| Crystal | Symmetry | Case | Theory | Computed band-gap energy [eV] |
|---|---|---|---|---|
| C2H10N2O5 | No. 18 | - | HSE06+D3(BJ) | 5.14 |
| GeSbF5 | No. 1 | - | HSEsol | 5.48 |
| Pb4ZnSe5 | R-3m | on the lattice of Pb4CdSe5 | HSE06 | 0.72 |
| C20H12Br2N4O4 | Cc | - | HSE06+D3(BJ) | 2.29 |
| Cs2HI | No. 127 | (001) in-plane biaxial strain of +0.5% | HSE06@PBE | 3.82 |
| Ga2Sb2Se3Te3 | Imm2 | - | OFR2 | 0.00 |
| CoIn2 | No. 70 | ε_[001] = +0.75%, uniaxial | r2SCAN | 0.00 |
| In3S4 | No. 65 | - | SCAN | 0.00 |